{"compound": "the asymmetric 85° grain boundary (1 -1 0 1)/(-5 6 -1 -7) in hcp Ru", "method": "r2SCAN", "remark": "not checked against measurements", "grain boundary energy [J/m²]": 1.87}